Calculated properties

Calculations on anti-site disordering in orthorhombic dinickel silicide (Pnma, no. 62) (chemical long-range order 0.74 on a scale from 0 for random to 1 for ordered, stationary atoms, mean over directions) with PBEsol + Kubo-Greenwood (remark: not checked against measurements; a cell changed shape, which a film might not allow) yield a residual resistivity ρ0 of 81.7 micro-ohm cm.
With r2SCAN + Kubo-Greenwood on PBEsol geometries, we obtain for C atoms randomly occupying interstitial sites in hexagonal cobalt (P63/mmc, no. 194) (concentration of 3.1 per 100 lattice sites, magnetic moments initialized parallel, no lattice vibrations, isotropic average, spin-up and spin-down channels conducting in parallel) (remark: not checked against measurements; spin mixing could raise it; functionals differ widely on it; this functional tends to overestimate metals' moments) a residual resistivity ρ0 of 20.3 micro-ohm cm and a residual electrical resistivity normalized by defect concentration of 6.5 μΩ cm per % of sites.